Compound	Space group	Method	Result
Ni4CuAl3	P4/mmm	DFT-r2SCAN	imaginary dielectric function ε_2 (interband only) at 0.5 eV 41; imaginary dielectric function ε_2 (interband only) at 0.75 eV 28; imaginary dielectric function ε_2 (interband only) at 1 eV 23; imaginary dielectric function ε_2 (interband only) at 1.25 eV 20; imaginary dielectric function ε_2 (interband only) at 1.5 eV 18; imaginary dielectric function ε_2 (interband only) at 2 eV 11
Ta2CuP	P21/m	DFT-r2SCAN	imaginary dielectric function ε_2 (interband only) at 0.5 eV 73; imaginary dielectric function ε_2 (interband only) at 0.75 eV 50; imaginary dielectric function ε_2 (interband only) at 1 eV 38; imaginary dielectric function ε_2 (interband only) at 1.25 eV 30; imaginary dielectric function ε_2 (interband only) at 1.5 eV 27; imaginary dielectric function ε_2 (interband only) at 2 eV 22
rhombohedral Ca2Pd3Sb	R-3m, #166	DFT-r2SCAN	imaginary dielectric function ε_2 (interband only) at 3 eV 6.2; imaginary dielectric function ε_2 (interband only) at 5 eV 6.4
monoclinic AsP2Sc6Se3	C2/m, #12	DFT-r2SCAN	imaginary dielectric function ε_2 (interband only) at 0.5 eV 14; imaginary dielectric function ε_2 (interband only) at 0.75 eV 3.7; imaginary dielectric function ε_2 (interband only) at 1 eV 4.7; imaginary dielectric function ε_2 (interband only) at 1.25 eV 5.9; imaginary dielectric function ε_2 (interband only) at 1.5 eV 3.9; imaginary dielectric function ε_2 (interband only) at 2 eV 5.2
orthorhombic Ga4IrPtY2	Amm2, #38	DFT-r2SCAN	imaginary dielectric function ε_2 (interband only) at 3 eV 14; imaginary dielectric function ε_2 (interband only) at 5 eV 10
Au6In	P4/mmm	DFT-r2SCAN	imaginary dielectric function ε_2 (interband only) at 0.5 eV 113; imaginary dielectric function ε_2 (interband only) at 0.75 eV 71; imaginary dielectric function ε_2 (interband only) at 1 eV 45; imaginary dielectric function ε_2 (interband only) at 1.25 eV 30; imaginary dielectric function ε_2 (interband only) at 1.5 eV 18; imaginary dielectric function ε_2 (interband only) at 2 eV 5.9
YFe6Sn6	P6/mmm	DFT-r2SCAN	imaginary dielectric function ε_2 (interband only) at 3 eV 20; imaginary dielectric function ε_2 (interband only) at 5 eV 9.4
monoclinic Ga3La	C2/m, #12	DFT-r2SCAN	imaginary dielectric function ε_2 (interband only) at 0.5 eV 57; imaginary dielectric function ε_2 (interband only) at 0.75 eV 40; imaginary dielectric function ε_2 (interband only) at 1 eV 35; imaginary dielectric function ε_2 (interband only) at 1.25 eV 33; imaginary dielectric function ε_2 (interband only) at 1.5 eV 32; imaginary dielectric function ε_2 (interband only) at 2 eV 27